First-principles data

1. amorphous oxide of In and Ga in the atomic ratio 1:5, O atom (bonded to 3 Ga; 3.22 Å from the defect) at an O vacancy holding one H (charge +1; as H on metal; the missing O was bonded to 3 Ga; nearest metals Ga at 1.8 Å, Ga at 2.0 Å, Ga at 2.1 Å, Ga at 3.1 Å and Ga at 3.6 Å): DFT (r2SCAN) (remark: such values missed their lab check; a learned potential made the glass) quadrupole coupling C_Q of ¹⁷O 5.96 MHz, field-gradient asymmetry η 0.40
2. amorphous oxide of In and Zn in the atomic ratio 1:2, O atom (bonded to 2 In and 1 Zn; 3.53 Å from the defect) at an O vacancy (charge +2; the missing O was bonded to 1 In and 3 Zn; nearest metals Zn at 2.1 Å, Zn at 2.3 Å, In at 2.6 Å, Zn at 2.9 Å and Zn at 2.9 Å): DFT (r2SCAN) (remark: such values missed their lab check; a learned potential made the glass) quadrupole coupling C_Q of ¹⁷O 4.92 MHz, field-gradient asymmetry η 0.16